crystal	symmetry	theory	result
triclinic BaSrAmHfO6	No. 2	DFT (r2SCAN)	unsigned on-site spin magnetic moment (Am, w/ SOC) 4.35 Bohr magnetons; spin contribution to the total magnetic moment with SOC 4.83 μB per formula unit
monoclinic Ba2CuSn2F14	No. 15	r²SCAN+U	unsigned on-site spin magnetic moment (Cu, w/ SOC) 0.77 Bohr magnetons; spin contribution to the total magnetic moment with SOC 1.00 μB per formula unit